First-principles data

Task: estimate the PET-MAD-S 1.6 (machine-learned potential) result for CaCdZnSb2 in P3m1.
Answer: G_VRH 21.07 GPa, modulus of elasticity (Hill average) 54.57 GPa, elastic modulus C11 84.76 GPa, elastic modulus C12 28.70 GPa, elastic modulus C13 26.40 GPa and elastic modulus C33 69.08 GPa

Task: estimate the DFT-LDA result for Mg3Cu2Ag3 in C222, orthorhombic.
Answer: density of electronic states g(E) within roughly 0.4 eV on either side of the Fermi level 0.271 states/eV per atom and mixing enthalpy with respect to C222 Mg3Cu5 and C222 Mg3Ag5 21.25 meV per atom

Task: estimate the r²SCAN result for rock-salt TaC(110) in Fm-3m, cubic (14.1 Å thick film).
Answer: average nearest-neighbor distance ⟨dNN⟩ 2.177 Å, film thickness (nucleus to nucleus) 12.62 Å and minimum nearest-neighbour distance 2.090 Å

Task: estimate the GGA-PBE result for a film, in (100) orientation, of NiPt (~9 Å thick ({111} of the parent cubic lattice), outermost Pt replaced by Cu).
Answer: average nearest-neighbor distance ⟨dNN⟩ 2.520 Å, thickness between the outermost atoms 6.388 Å and nearest-neighbour distance from a substitution site to the rest of the slab 2.587 Å

Q: What does revPBE give for MoIr(10-10) in R-3m, rhombohedral (5.5 Å thick film)?
A: The workfunction is 4.0 eV.

Task: estimate the PW91 result for Si2CGe(11-20) in R3m, rhombohedral (7.0 Å thick film).
Answer: density of electronic states g(E) within roughly 0.2 eV on either side of the Fermi level 0.215 states/eV per atom

Q: What does GGA-PBEsol give for the point defect Hf_Zr in ZrO2 in P4_2/nmc, tetragonal (1/8 substitution)?
A: The lattice constant a is 3.583 Å, the c-axis lattice parameter is 5.170 Å and the volume change per atom is -0.348 %.

Task: estimate the SevenNet-l3i5 (machine-learned potential) result for the point defect Au_Ag (site 1 of 5) in Ag5CuSn2 in Pm, monoclinic (1/20 substitution).
Answer: energy of substitution -0.1 eV